Computed values

1. O–O-preserving pathway for Hf–N cleavage by H₂O₂(aq) in a Hf(OH)₃-NHHf(OH)₃ cluster representing the oxidized surface of hafnium nitride, 3 further explicit waters, etchant at 1 mol/L, a path on which the metal first binds the new group: ωB97M-V/SMD//B3LYP-D4 (remark: this method missed its lab check; includes the metal's uptake of water; the metal may hold too few waters; forms with a further bridge, which can be much lower, were left out) electronic energy of the third intermediate relative to the separated reactants (with the bond whole and a new group other than water on the metal) -262.4 kJ/mol, electronic energy of the fourth transition state relative to the separated reactants (Hf-N breaks) -192.1 kJ/mol
2. Si–N bond cleavage by aqueous H₂F₃⁻ in the silicon nitride cluster model Si(NHSiH₃)(NH₂)₂-NHSiH₃, 3 further explicit waters, etchant at 1 mol/L, associative path: ωB97M-V/SMD//B3LYP-D4 (remark: this method missed its lab check) electronic energy of the third intermediate relative to the separated reactants (adduct) -168.9 kJ/mol, electronic energy of the fourth transition state relative to the separated reactants (H transfer) -129.6 kJ/mol, electronic energy of the fourth intermediate relative to the separated reactants (adduct) -131.1 kJ/mol, electronic energy of the fifth transition state relative to the separated reactants (H transfer) -116.2 kJ/mol, electronic energy of the fifth intermediate relative to the separated reactants (adduct) -134.1 kJ/mol, electronic energy of the sixth transition state relative to the separated reactants (Si-N breaks) -119.7 kJ/mol
3. aqueous Si–O hydrolysis (cluster: Si(OSiH₃)₃-OH, model for: SiO₂, reagent: H2O, assisting species: NH₃), 3 further explicit waters, etchant at 1 mol/L, associative path: ωB97M-V/SMD//B3LYP-D4 (remark: this method missed its lab check; a structure keeps a stray imaginary mode) electronic energy of the third intermediate relative to the separated reactants (adduct) -19.4 kJ/mol
4. wet-etch step in which water cleaves the Ge-O bond of GeF₃-OSi(OH)₃ (cluster model of Ge silicate), 3 further explicit waters, in pure water, associative path: ωB97M-V/SMD//B3LYP-D4 (remark: this method missed its lab check) electronic energy of the third intermediate relative to the separated reactants (adduct) -101.1 kJ/mol, electronic energy of the fourth transition state relative to the separated reactants (H transfer) -79.7 kJ/mol, electronic energy of the fourth intermediate relative to the separated reactants (adduct) -79.2 kJ/mol, electronic energy of the fifth transition state relative to the separated reactants (Ge-O breaks and H transfer) -75.7 kJ/mol, electronic energy of the product complex relative to the separated reactants -103.4 kJ/mol
5. breaking of the Si-O bond in a cluster model of SiO₂, SiF₃-OSi(OH)₃, by aqueous H₂O₂ along a pathway that preserves the latter's O-O bond, 3 further explicit waters, etchant at 1 mol/L, associative path: ωB97M-V/SMD//B3LYP-D4 (remark: this method missed its lab check) electronic energy of the third intermediate relative to the separated reactants (adduct) -34.5 kJ/mol, electronic energy of the fourth transition state relative to the separated reactants (Si-O breaks and H transfer) -14.1 kJ/mol, electronic energy of the product complex relative to the separated reactants -29.1 kJ/mol
6. attack of HF₂⁻ on SiF₃-OGa(OH)₂(H₂O) (a cluster representing gallium silicate) that breaks the Si–O bond in water, 3 further explicit waters, etchant at 1 mol/L, associative path: ωB97M-V/SMD//B3LYP-D4 (remark: this method missed its lab check; includes the metal's uptake of water; the metal may hold too few waters; forms with a further bridge, which can be much lower, were left out) electronic energy of the third intermediate relative to the separated reactants (adduct) -152.0 kJ/mol, electronic energy of the fourth transition state relative to the separated reactants (3 H transfers) -98.7 kJ/mol, electronic energy of the fourth intermediate relative to the separated reactants (adduct) -99.5 kJ/mol, electronic energy of the fifth transition state relative to the separated reactants (Si-O breaks) -94.5 kJ/mol, electronic energy of the product complex relative to the separated reactants -100.0 kJ/mol
7. aqueous-phase oxidation of the Ge-Ge bond of Ge(OH)₃-GeH₃ (Ge cluster model) by PAA + HF, 3 further explicit waters, etchant at 1 mol/L, its parts already together, multistep oxidation: ωB97M-V/SMD//B3LYP-D4 (remark: this method missed its lab check) electronic energy of the third intermediate relative to the separated reactants (adduct) -31.6 kJ/mol, electronic energy of the fourth transition state relative to the separated reactants (Ge-O forms, Ge-Ge breaks, O-O breaks and H transfer) 26.6 kJ/mol, electronic energy of the product complex relative to the separated reactants -447.5 kJ/mol
8. attack of OH⁻ on SiF₃-OSn(OH)₃ (a cluster representing tin silicate) that breaks the Si–O bond in water, 3 further explicit waters, etchant at 1 mol/L, associative path: ωB97M-V/SMD//B3LYP-D4 (remark: this method missed its lab check; includes the metal's uptake of water; the metal may hold too few waters; forms with a further bridge, which can be much lower, were left out) electronic energy of the third intermediate relative to the separated reactants (adduct) -204.3 kJ/mol, electronic energy of the fourth transition state relative to the separated reactants (H transfer) -197.8 kJ/mol, electronic energy of the fourth intermediate relative to the separated reactants (adduct) -199.9 kJ/mol, electronic energy of the fifth transition state relative to the separated reactants (Si-O breaks) -177.0 kJ/mol, electronic energy of the product complex relative to the separated reactants -202.7 kJ/mol